First-principles data

monoclinic zirconia, Cl-H pair (Cl(O)–H(i)), charge -1, spin 1/2, on the O site with 3 Zr at a mean 2.09 Å, about C1 symmetry, nucleus: Cl with 1 H at 2.42 Å, 4 Zr at 2.44 to 2.85 Å and 3 O at 2.55 to 2.77 Å, part of the defect, 2.47 Å from the atom with the most spin; PBEsol on HSE06 geometries (remark: the isotropic part lacks core polarization; in a test radical the isotropic part was over 25% off the all-electron value); isotropic hyperfine parameter A_iso of chlorine-35: -2.76 MHz; anisotropic ³⁵Cl hyperfine parameter b (A∥ = a + 2b): -0.48 MHz